* Al3InN4 [No. 156], under 10 GPa pressure: GGA-PBEsol hole effective mass mh* harmonically averaged over directions 0.742 mₑ